Relaxed structures from a DFT study of the aqueous oxidation of the Si-Si bond of SiF3-SiH2PH2 (a cluster model of phosphorus-doped silicon) by H2O2; 3 further explicit waters, multistep oxidation

They can include metastable forms and fragments. Learned potentials proposed many of the starting structures.

The reactants' complex (3 F, 12 H, 5 O, 1 P and 2 Si atoms, singlet), relaxed in B3LYP-D4 in a continuum of water:
23
pbc="F F F"
F -0.776 3.59 -0.657
Si -0.394 2.71 0.63
F 1.137 2.264 0.443
F -0.269 3.837 1.786
Si -1.859 1.064 1.375
P -0.705 -0.689 2.23
O -0.567 0.888 -1.425
O 0.604 0.877 -2.264
O 2.375 -0.294 -0.62
O -1.201 -1.69 -1.309
O 1.167 -2.795 -0.386
H -2.685 1.658 2.455
H -2.731 0.635 0.26
H 0.022 0.116 3.15
H 0.304 -0.677 1.235
H 1.089 -3.154 0.513
H -0.84 -0.077 -1.407
H 2.254 0.173 0.221
H 1.301 0.482 -1.666
H -0.384 -2.155 -1.015
H -1.416 -2.072 -2.174
H 1.578 -3.503 -0.907
H 1.995 -1.19 -0.47

The products' complex (3 F, 12 H, 5 O, 1 P and 2 Si atoms, singlet), relaxed in B3LYP-D4 in a continuum of water:
23
pbc="F F F"
F 3.561 -0.294 -0.554
Si 1.99 0.141 -0.402
F 1.543 -1.433 -0.924
F 2.481 1.715 0.044
Si 0.545 0.696 2.277
P -1.339 1.639 1.442
O -0.612 -2.61 0.203
O 1.269 -0.133 1.061
O -1.208 -0.078 -2.669
O 1.149 0.756 -1.715
O -2.275 -0.848 -0.54
H 0.123 -0.284 3.306
H 1.464 1.685 2.888
H -1.792 2.214 2.657
H -0.744 2.813 0.912
H 0.236 -2.229 -0.123
H -0.295 0.195 -2.379
H -1.082 -0.807 -3.297
H -1.629 -1.581 -0.177
H -1.86 -0.534 -1.462
H 1.191 1.721 -1.79
H -2.199 -0.075 0.074
H -0.516 -2.668 1.167

An intermediate (3 F, 12 H, 5 O, 1 P and 2 Si atoms, singlet), relaxed in B3LYP-D4 in a continuum of water:
23
pbc="F F F"
F -1.808 -0.595 -0.399
Si -1.05 0.87 -0.927
F -2.522 1.488 -1.285
F -0.301 2.348 -1.287
Si 0.284 -0.312 -2.447
P 1.941 -1.235 -1.184
O -0.91 -3.096 0.185
O 0.157 -2.806 1.103
O 0.965 2.986 1.506
O -0.663 -0.616 2.532
O -0.566 1.096 0.718
H -0.442 -1.453 -3.063
H 0.833 0.544 -3.53
H 2.606 -0.023 -0.868
H 2.81 -1.623 -2.234
H 0.877 -2.471 0.51
H -1.293 -2.206 0.001
H 0.665 3.367 2.347
H -0.374 -1.461 2.104
H 0.03 1.879 1.011
H -1.566 -0.778 2.847
H -0.654 0.368 1.476
H 0.983 3.732 0.884

The products' complex (3 F, 12 H, 5 O, 1 P and 2 Si atoms, singlet), relaxed in B3LYP-D4 in a continuum of water:
23
pbc="F F F"
F 0.546 -1.055 -2.531
Si 1.017 -1.461 -0.933
F 2.226 -2.381 -1.548
F 1.475 -1.906 0.629
Si 1.071 1.563 -1.393
P -1.154 1.97 -1.279
O -1.354 0.814 1.886
O 1.365 0.14 -0.594
O 1.178 0.838 2.088
O -0.497 -2.126 -0.649
O -1.933 -1.593 1.55
H 1.736 2.628 -0.608
H 1.621 1.544 -2.766
H -1.103 3.269 -1.849
H -1.544 1.287 -2.458
H -1.618 -0.207 1.767
H 1.425 0.434 1.225
H 1.507 0.232 2.77
H -0.322 0.84 2.02
H -1.632 -2.14 2.294
H -1.098 -2.073 -1.407
H -1.386 -1.872 0.766
H -1.528 1.256 1.021

An intermediate (3 F, 12 H, 5 O, 1 P and 2 Si atoms, singlet), relaxed in B3LYP-D4 in a continuum of water:
23
pbc="F F F"
F -1.441 0.558 1.579
Si -2.17 -0.049 0.263
F -3.224 -1.211 0.671
F -3.323 1.154 0.195
Si -1.374 0.392 -1.898
P 0.086 2.115 -1.623
O -0.805 -1.54 0.352
O -0.582 -2.166 1.626
O 1.284 -0.607 2.701
O 2.384 0.677 0.486
O 1.512 -1.637 -0.621
H -0.624 -0.742 -2.488
H -2.526 0.73 -2.77
H 0.188 2.461 -2.996
H -0.899 3.085 -1.302
H 1.559 -1.608 -1.59
H 0.133 -1.551 -0.117
H 0.932 0.041 3.33
H 0.079 -1.547 2.067
H 3.301 0.995 0.483
H 1.871 1.336 -0.023
H 1.96 -0.813 -0.301
H 1.676 -0.072 1.973

An intermediate (3 F, 12 H, 5 O, 1 P and 2 Si atoms, singlet), relaxed in B3LYP-D4 in a continuum of water:
23
pbc="F F F"
F -0.073 2.923 -1.901
Si -0.332 1.828 -0.707
F -1.228 2.963 0.191
F 0.908 1.936 0.388
Si -2.161 0.342 -0.513
P -2.089 -0.5 1.604
O 1.859 0.831 -2.009
O 0.485 0.534 -1.606
O 0.779 -2.085 -1.064
O 0.853 -1.92 1.437
O 2.406 0.066 1.766
H -3.438 1.064 -0.759
H -2.121 -0.842 -1.408
H -3.401 -1.031 1.675
H -2.361 0.707 2.296
H 1.755 0.976 -2.966
H -0.046 -1.589 1.699
H 1.51 -1.132 1.599
H 0.616 -1.138 -1.32
H 0.808 -2.047 0.39
H 3.273 -0.082 1.354
H 0.011 -2.583 -1.386
H 1.986 0.778 1.242

An intermediate (3 F, 12 H, 5 O, 1 P and 2 Si atoms, singlet), relaxed in B3LYP-D4 in a continuum of water:
23
pbc="F F F"
F -1.823 -0.629 -0.382
Si -1.112 0.864 -0.897
F -2.605 1.437 -1.248
F -0.412 2.368 -1.246
Si 0.255 -0.264 -2.427
P 1.936 -1.15 -1.17
O -0.856 -3.106 0.188
O 0.203 -2.796 1.11
O 0.808 2.999 1.642
O -0.685 -0.64 2.551
O -0.634 1.089 0.75
H -0.438 -1.419 -3.055
H 0.781 0.617 -3.502
H 2.562 0.079 -0.839
H 2.821 -1.499 -2.221
H 0.915 -2.44 0.52
H -1.26 -2.225 0.008
H 0.53 3.874 1.323
H -0.367 -1.472 2.12
H -0.059 1.883 1.057
H -1.583 -0.833 2.864
H -0.706 0.353 1.501
H 1.731 2.91 1.353
